First-principles data

1. Mo$_{4}$Mn$_{5}$CrCo$_{2}$ in #12: HSE06 compression modulus 310 GPa
2. CoAl$_{5}$ in #189: SevenNet-0 (machine-learned potential) compression modulus 115 GPa
3. Zr$_{3}$NbAl$_{2}$C$_{2}$ in #156, on the lattice of Zr3NbIn2C2: MACE-MPA-0 (machine-learned potential) compression modulus 100 GPa
4. Cu3Se2 in Cmcm: PET-OMat-S (machine-learned potential) compression modulus 91 GPa
5. CdAuSb in #186: PBEsol compression modulus 77 GPa
6. FePdNi$_{6}$ in #123: LDA compression modulus 246 GPa
7. In2B2As3P in Fmm2: PET-OMat-S (machine-learned potential) compression modulus 78 GPa
8. TlUF$_{6}$ in #148: PBEsol compression modulus 13 GPa
9. HfFeSi in #129: PBEsol compression modulus 172 GPa
10. U$_{2}$CoPtGe in #26: PET-OMat-S (machine-learned potential) compression modulus 143 GPa
11. Cs2KVCl6 in Fm-3m: MACE-MPA-0 (machine-learned potential) compression modulus 14 GPa
12. RbNa$_{2}$AgO$_{2}$ in #139, on the lattice of CsNa2AgO2: PBEsol compression modulus 31 GPa
13. HfWCSi in #160: MACE-MPA-0 (machine-learned potential) compression modulus 140 GPa
14. Sn$_{2}$Te in #194: PBEsol compression modulus 49 GPa
15. KPrCdSe$_{3}$ in #63: MACE-MPA-0 (machine-learned potential) compression modulus 22 GPa
16. quaternary Heusler CrFeCoGe in #216: MACE-MPA-0 (machine-learned potential) compression modulus 182 GPa
17. Li$_{2}$CdTl in #216: PBEsol compression modulus 38 GPa
18. SrIrRu in #74: PBEsol compression modulus 151 GPa
19. Na3Mg4Y in P4/mmm: PBEsol compression modulus 21 GPa
20. Cd$_{5}$Hg$_{2}$Te$_{7}$ in #160: PET-OMat-S (machine-learned potential) compression modulus 34 GPa
21. Cr$_{8}$N in #136: PBEsol compression modulus 283 GPa
22. La$_{2}$Zn$_{5}$Ga$_{3}$ in #115: r2SCAN compression modulus 78 GPa
23. BaCoRh$_{4}$P$_{2}$ in #71: PET-OMat-S (machine-learned potential) compression modulus 135 GPa
24. HgZn$_{3}$SSe$_{3}$ in #8: PET-OMat-S (machine-learned potential) compression modulus 54 GPa